Calculated properties

ZrNb₂Al intermetallic (P4/mmm) by DFT-r2SCAN => electronic density of states near the Fermi level (within about 0.2 eV) 0.962 states/eV per atom, intraband plasma frequency ωp (isotropic average) 4.610 eV, ab-plane unscreened plasma frequency 4.516 eV, c-axis unscreened plasma energy 4.791 eV, ρ × λ (directional average) 9.301 10⁻¹⁶ Ω m², ρλ perpendicular to the c-axis 9.844 10⁻¹⁶ Ω m²
Nb₃Pd₂ intermetallic (I4/mmm) by optB88-vdW => electronic density of states near the Fermi level (within about 0.2 eV) 0.760 states/eV per atom
Rh2PtInB (P4/mmm) by DFT (LDA) (remark: doubtful: the average over energy may be far from the value at the Fermi level itself, and can even change the other way) => electronic density of states near the Fermi level (within about 0.2 eV) 0.190 states/eV per atom
SrMgAg₂In₂ intermetallic (P3̄m1), +3% shear, axes [11̄00] and [0001] by DFT-r2SCAN => electronic density of states near the Fermi level (within about 0.2 eV) 0.395 states/eV per atom, E_strained − E_unstrained 1.155 meV atom⁻¹, τ 0.516 GPa